DFT results

According to Tersoff (force field), ordered Ge0.875Si0.125 [Amm2, no. 38] (+4.5% shear strain between [001] and [100]) has an energy difference ΔE with respect to the unstrained lattice of 9.475 meV atom⁻¹ and a shear stress of 3.017 GPa.
According to GGA-PBEsol, Pt6GeSi2 [P31m, no. 157] (at 4 GPa) has a volume change of -2.075 %.
At the SevenNet-l3i5 (machine-learned potential) level, GeSi2O6 [C222, no. 21] shows a mean atomic volume of 15 A^3/atom.
According to GGA-PBE, Zn5MgO6 [Cm, no. 8] (+2.4% biaxial strain in the (001) plane, other dimensions held) (remark: doubtful) has an energy difference ΔE with respect to the unstrained lattice of 11.99 meV atom⁻¹.